Computed values

| formula | space group | theory | 5d-projected electron count per La site in the occupied bands | normalized first moment of the occupied La 5d projected density of states about E_F [eV] | 4f-projected electron count per La site in the occupied bands | normalized first moment of the occupied La 4f projected density of states about E_F [eV] | 3d-projected electron count per Cu site in the occupied bands | normalized first moment of the occupied Cu 3d projected density of states about E_F [eV] |
|---|---|---|---|---|---|---|---|---|
| Cu3 La1 Zn2 | Cmmm | r²SCAN | 2.8 | -2.21 | 0.2 | -2.14 | 9.8 | -3.10 |